Simulation summary

compound	space group	system	functional	remark	result
Cd2HgTe3	Cc	(010) surface, 6.9 Å film	PBEsol	-	surface formation energy 0.24 J/m2
CsRb3OBr2	Immm	-	PBE0-1/3	-	calculated Eg 2.80 eV
rock salt indium(III) arsenide	Fm-3m, #225	(110) facet, 4.0 Å thick layer	v2-sregTM	-	density of electronic states g(E) within roughly 0.2 eV on either side of the Fermi level 0.330 states/eV per atom
Nb2W2Mo3	C2/m, #12	(001) facet, 21.1 Å thick layer	r²SCAN	-	surface formation energy 3.51 J/m2
ZrFeNiSi2	I-4m2, #119	-	r²SCAN	without LO-TO splitting	maximum zone-center phonon frequency (no LO-TO splitting) 509 cm⁻¹
CaPd4Ga2Al	R-3m	neutral Al-on-Ga antisite, 32-atom cell, from the pure elements	PBEsol	doubtful: a reported test of magnetic order or of stability may not show what is said of it	E_f -0.49 eV
SrRuO3 (monostrontium ruthenate)	R-3c, #167	neutral Ru-site vacancy (VRu), pure-element reservoirs, 30-atom supercell	MACE-MPA-0 (machine-learned potential)	-	E_f 1.24 eV
half-Heusler LuPtSb	F-43m, #216	-	MACE-MPA-0 (machine-learned potential)	-	E_form -1.21 eV per atom
CaNi4Si6	I-42m	(001) surface, 12.6 Å film	MS-PBEl	-	WF 4.15 eV
HgSbAs	P3m1, #156	(11-20) facet, 4.0 Å thick layer	PBEsol	-	ionization energy 4.52 eV
Ge10Si3C3	P3m1	neutral Si vacancy (next to 4 Ge), 48-atom cell	SG4	doubtful: a label or description may not fit the structure that was computed	density of electronic states g(E) within roughly 0.4 eV on either side of the Fermi level 0.193 states/eV per atom
Nb2Mo2S3Se5	Cm, #8	freestanding sheet, 1L	r²SCAN+rVV10	doubtful	ionization energy 5.91 eV
Pd2Pt7AuAg	Cm, #8	-	PET-OMat-S (machine-learned potential)	-	V/N 15.9 A^3/atom
Hf6Te7Se5	Pm, #6	-	r²SCAN+D3(BJ)	-	average nearest-neighbor distance around Se (CN = 3) 2.673 Å; average nearest-neighbor distance around Te (CN = 3) 2.872 Å
Cu2HgSnS2Te2	Fmm2, #42	Zn at the Hg position (ZnHg), 1 of 4 replaced	AM05	doubtful: it includes the strain energy of another functional's geometry	substitution energy -0.36 eV
Ca4Al2N	I41/amd	(110) surface, 6.8 Å film	HSE06	doubtful: it includes the strain energy of another functional's geometry	surface formation energy 0.93 J/m2
CaNi3Al2	P6/mmm, #191	neutral Al-on-Ni antisite (AlNi), cell size N_atoms = 36	HSE06	-	density of electronic states g(E) within roughly 0.4 eV on either side of the Fermi level 0.342 states/eV per atom
Sc3In2Se6	-	slab cut parallel to the (010) plane, ≈12-Å-thick layer with the outermost In substituted by Al, indices in the ordered crystal's lattice basis	r²SCAN	-	calculated Eg 0.00 eV
TaPt2	Pnma	-	r²SCAN+D3(BJ)	-	E_form -0.77 eV per atom
NH4At	P-43m, #215	(110) facet, 6.2 Å thick layer	SG4	doubtful: it includes the strain energy of another functional's geometry	surface formation energy 0.11 J/m2
CaRuIrSi2	I-4m2, #119	-	HSE06	-	density of electronic states g(E) within roughly 0.2 eV on either side of the Fermi level 0.375 states/eV per atom
MgHgZn2Te3Se	Cm	-	PBEsol	-	effective mass of electrons 0.08 m0
Pt4Ni3Sn	I4/mmm, #139	(100) facet, 3.9 Å thick layer	r²SCAN	doubtful	WF 4.94 eV
MoNi2Si3	Pmc21	-	optPBE-vdW	-	V/N 13.3 A^3/atom
Ni8In	I4/mmm, #139	-	BEEF-vdW	-	density of electronic states g(E) within roughly 0.2 eV on either side of the Fermi level 1.507 states/eV per atom; spin polarisation in the vicinity of the Fermi level -67.61 %; maximum local spin moment 0.458 μB
Ti2NbAl3	P-3m1	-	SevenNet-l3i5 (machine-learned potential)	-	second-order elastic constant C11 166.2 GPa; second-order elastic constant C12 117.2 GPa; second-order elastic constant C13 64.11 GPa; second-order elastic constant C33 235.0 GPa; second-order elastic constant C44 10.08 GPa
CuAuIn4	I422, #97	-	r²SCAN+SOC	doubtful: it includes the strain energy of another functional's geometry	enthalpy of mixing ΔH_mix from the I4/mcm end members AuIn2 and CuIn2 -5.355 meV/atom
Mg2ZnSSe2	Cmc21, #36	(100) facet, 18.5 Å thick layer	HSE06	-	ionization energy 6.69 eV
TiAl8	I4/mmm	-	PET-MAD-S 1.6 (machine-learned potential)	-	E_form -0.12 eV per atom
HfZrAsP	P-6m2, #187	(11-20) facet, 3.7 Å thick layer	r²SCAN	-	WF 4.63 eV
NiCu3	R-3m	Pt substituting for Cu (site 3 of 4), 4.17% Pt	r²SCAN	-	cell length a 2.516 Å; c lattice constant 49.40 Å; mean dopant–neighbour distance over the 12 closest atoms 2.554 Å; atomic volume change ΔΩ/Ω0 1.447 %
Mn2Zr2CGe2	I4/mmm, #139	(100) facet, 7.6 Å thick layer	PBEsol	-	surface formation energy 2.11 J/m2